In4SiS4 in Cc
functional: GGA-PBEsol
a-axis lattice constant: 13.69 Å
b: 10.85 Å
c-axis length: 6.563 Å
mass density: 4.657 g cm⁻³
average distance from each atom to its closest neighbor: 2.439 Å
∠(a, c) of the conventional cell: 115.7 degrees

orthorhombic V2TaSi6 in C222, +1.5% (001) biaxial strain
functional: r²SCAN
a-axis lattice constant: 4.725 Å
b: 8.107 Å
c-axis length: 6.371 Å
mass density: 6.143 g cm⁻³
average distance from each atom to its closest neighbor: 2.491 Å
smallest first-neighbour distance of tantalum: 2.591 Å